Simulation summary

When HfO₂ (C2/m) is calculated with DFT (r2SCAN) (remark: doubtful), the directionally averaged hole effective mass (harmonic mean) is 4.755 m0. We ran DFT (r2SCAN) on Cd₂Zn₂S₃Se (P3m1) and found that its directionally averaged hole effective mass (harmonic mean) is 0.404 m0, its Hill-averaged shear modulus GH is 22.50 GPa, its Hill-averaged Young's modulus is 60.46 GPa, its elastic constant C11 is 94.17 GPa and its elastic constant C12 is 50.13 GPa. When In₂Al₃As₅ (C2) (ε_biax = -1% in the (001) plane) is calculated with DFT (PBEsol), the directionally averaged hole effective mass (harmonic mean) is 0.192 m0, the strain energy is 1.794 meV/atom and the mean in-plane stress (negative in compression) is -1.152 GPa. When rocksalt RbBr is calculated with DFT (r2SCAN), the directionally averaged hole effective mass (harmonic mean) is 1.413 m0. We ran DFT (r2SCAN) on CsYHgSe₃ (Cmcm) (ε_biax = +2% in the (001) plane) and found that its directionally averaged hole effective mass (harmonic mean) is 0.508 m0, its strain energy is 4.100 meV/atom and its mean in-plane stress (negative in compression) is 1.031 GPa. We ran DFT-LDA on Sn₃S₄Se₂ (P3̄m1) (ε_biax = -1.5% in the (0001) plane) and found that its directionally averaged hole effective mass (harmonic mean) is 0.501 m0. We ran AM05 on Ruddlesden–Popper Ba₃Sn₂O₇ (remark: doubtful) and found that its directionally averaged hole effective mass (harmonic mean) is 1.422 m0. We ran DFT (PBE) on KLaTi₂O₆ (P4/mmm) (remark: doubtful) and found that its directionally averaged hole effective mass (harmonic mean) is 1.143 m0.